DFT results

removal of one iodine atom from an isolated RhI(CO)$_{2}$ molecule to leave Rh(CO)$_{2}$; CCSD(T)//ωB97X-D3(BJ) (remark: not checked against measurements); ΔE$_{diss}$(0 K): 2.69 eV
fluorinated wurtzite ZnO(10-10), with 11.9 F per nm², reaction Zn* + 2 F* + 2 CH3OH(g) → Zn vacancy + Zn(OCH3)2(g) + 2 HF(g) at a top Zn atom (originally bonded to 4 F and 1 O), 1.34 nm² cell; ωB97M-V//r2SCAN+rVV10 (remark: r2SCAN+rVV10 missed its lab check on which materials etch; the surface is metastable, as it has a lower form); overall energy of reaction per atom etched: 3.50 eV